{"formula": "Mg2Y3Ag", "sg": "P4/mmm", "case": "neutral Mg-on-Y antisite (14-fold site), 24-atom cell, from the pure elements", "xc": "r2SCAN", "energy of formation [eV]": 0.3}